First-principles data

rev-vdW-DF2 run on MeCpH adsorbed on Si-terminated ZrSi2(021) (axes c < a < b), MeCpH: 1-methylcyclopentadiene finished: closest C(ads)–Si(surf) contact = 1.99 angstrom, longest C–C bond in the adsorbed species = 1.56 angstrom
RPBE//rev-vdW-DF2 run on the reaction CH3OH* → CH3O* + H* on Ir(211) precovered with 1.8 CH2CHCH2 per nm², 1.09 nm² cell (remark: not checked against measurements) finished: reaction energy with each species adsorbed separately = -0.72 eV
rev-vdW-DF2 run on bare Au(111) surface, band of the rock of CH3 bonded to Si (the highest in wavenumber of 3 such; 3 modes per cell) at the reacting site after the step SiMe3(NMe2) → SiMe3* + NMe2*, 1.2 nm² supercell (remark: such values missed their lab check in r2SCAN+rVV10; the real surface's full reconstruction is left out; the product may have lower forms) finished: ω_harm (intensity-weighted mean) = 810 cm^-1
PBE0-D3(BJ) on r2SCAN+rVV10 geometries run on amorphous phase of TiO₂, reaction Ti-O + CH3OH → Ti-OCH3 + H-O of one molecule with one Ti-O bond, one scissile bond of 1.84 Å selected for a low-lying transition state, with 6 O around the target Ti and 2 Ti around the leaving O, whose other bond is at 101° to it (remark: the same calculation in r2SCAN+rVV10 missed its lab check on reaction energies; a learned potential made the glass; other bonds change too; the search is unsure in glasses with a metal; includes a lasting rearrangement of the glass) finished: reaction energy relative to the gas-phase molecule and the pristine glass (negative = exothermic) = -0.10 eV
rev-vdW-DF2 run on hydroxylated rutile SnO2(110), with 4.7 terminal OH and 4.7 bridging OH per nm², ordered monolayer of the silanetriol C4H12O3Si (O-H* + R-Si(OH)3 → O-Si(OH)2R* + H2O, R = butyl), areal density 3.11 nm⁻², 2-molecule supercell (remark: this kind of calculation missed its lab check; sensitive to the slab's thickness; the silanes aren't cross-linked; includes a rearrangement of the surface) finished: monolayer thickness d between the uppermost atoms of the uncoated substrate and of the molecules, neglecting H = 4.8 angstrom
optB88-vdW//rev-vdW-DF2 run on the reaction CH2C(O)CHC(O)O* → CH2C(O)CHCO* + O* on Rh(100) (remark: not checked against measurements) finished: reaction energy with each species adsorbed separately = -0.08 eV
r2SCAN-D4//rev-vdW-DF2 run on gaseous AgC10H19N2 in the saturated vapor over solid Ag2(C10H19N2)2 (C10H19N2 has SMILES CC(C)(C)N=C1CCC(C)(C)[N-]1), crystalline molecular solid, P21/c symmetry, primitive-cell Z = 2 (remark: the same calculation in rev-vdW-DF2 missed its lab check on differences between like compounds; melting and decomposition are ignored; this method overstates metal-organics' vapor pressures, on average over tenfold; a very soft mode may overstate the entropy and pressure) finished: mole fraction in the saturated vapor at a total pressure of 1 Torr = 4.3e-13
TASK run on N on O's site near the interface of amorphous Al2O3 on amorphous InGaZnO4, 2.6 Å into the amorphous Al2O3 from interface 2, at a site bonded to 2 Al (remark: one site in one model; not converged with the cell's size; its depth differs with its charge; the same calculation in HSE06 missed its lab check) finished: U_eff (q = +2) = 0.73 eV, U_eff (q = +1) = 0.53 eV
DFT-r2SCAN run on ferroelectric LiNbO₃ [R3c, no. 161], Co substitutional on Nb (remark: this charge state isn't settled) finished: nearest-neighbour Co–O distance, charge state -3 = 2.00 angstrom, off-center distance of the Co dopant, charge state -3 = 0.05 angstrom
r2SCAN+rVV10 run on a 2-atom Zn cluster on bare ZrN(100), lowest form found, unreacted with the surface (remark: this method missed its lab check) finished: binding energy per atom relative to isolated adatoms (positive = bound) = 0.14 eV, E_(N−1) + E1 − EN (adsorbed clusters and isolated adatom) = 0.28 eV, energy per atom above the bulk-metal reference = 0.61 eV, cohesive energy per atom of the adsorbed cluster, including its bonding to the surface, vs. free atoms (positive = bound) = 1.07 eV
transition-state theory with Eckart tunneling on PBE0-D3(BJ)//ωB97X-D3(BJ) run on silyl-transfer reaction NbBr₅ + SiHCl₃ → Nb(SiCl₃)Br₄ + HBr in the gas phase (remark: not checked against measurements) finished: log₁₀[k∞(100 °C)/(cm³ molec⁻¹ s⁻¹)] = -30.3, log₁₀[k∞(200 °C)/(cm³ molec⁻¹ s⁻¹)] = -27.2, log₁₀[k∞(300 °C)/(cm³ molec⁻¹ s⁻¹)] = -25.2, log₁₀[k∞(400 °C)/(cm³ molec⁻¹ s⁻¹)] = -23.8
r2SCAN+rVV10 run on HfF₄(1̄11) surface, ligand transfer F* + SiCl2(CH3)2 → Cl* + SiFCl(CH3)2, which hands Cl to a top Hf atom (originally bonded to 6 F), surface unit cell of 1.78 nm² finished: r(Cl-Hf) at the TS, bond formed = 2.54 angstrom, r(Si-F) at the TS, bond formed = 1.93 angstrom, r(Si-Cl) at the TS, bond broken = 2.36 angstrom, r(F-Hf) at the TS, bond broken = 2.04 angstrom, lower bound on ν‡, the imaginary frequency at the saddle point = 85 cm^-1
r2SCAN+rVV10//rev-vdW-DF2 run on H-transfer step from adsorbed PtHF₅ to the Pt(111) surface, PtHF₅* → PtF₅* + H* (remark: the same calculation in rev-vdW-DF2 missed its lab check; the path may rise further; only an estimate, as no saddle converged; further bonds break past the saddle) finished: activation energy (Ea) relative to the adsorbed reactant state = 0.98 eV
DFT-r2SCAN run on Cu₂Al₃ [P3̄m1, no. 164], unsupported 0.41-nm-thick nanosheet with (112̄0) faces, made, 2-atomic-layer-thick film finished: relaxed interlayer distance between layers 1 and 2 from the top = 2.022 angstrom
DD-PBE0 on HSE06 geometries run on monoclinic Ga₂O₃, Re substitutional on Ga, charge +1, spin 3/2, on the Ga site with 6 O at a mean 2.00 Å, about Cs symmetry, nucleus: Re with 6 O at 2.00 to 2.06 Å, part of the defect and with the most spin (remark: transition-metal guests' couplings missed their lab check; the orbital term is left out, and may be large) finished: anisotropic ¹⁸⁷Re hyperfine constant b (A∥ = a + 2b) = 7.37 MHz
r2SCAN-D4/SMD//B3LYP-D4 run on Si-C scission of SiF₃-C₂H₅ by undissociated HF in water, modelling a low-k film before or after plasma exposure, associative pathway, 3 additional explicit waters, etchant concentration 1 mol/L (remark: this method missed its lab check) finished: relative Gibbs energy of the pre-reactive complex (25 °C, separated reactants as zero) = 29.1 kJ/mol, G(TS1) − G(separated reactants) for Si–F bond formation with H transfer at 25 °C = 35.8 kJ/mol, Gibbs energy of the addition intermediate at 25 °C measured from the isolated reactants = 23.2 kJ/mol, Gibbs energy of the second transition state relative to the separated reactants (Si-O forms, Si-C breaks and 2 H transfers, 25 °C) = 118.7 kJ/mol, relative Gibbs energy of the post-reaction complex (25 °C, separated reactants as zero) = -81.3 kJ/mol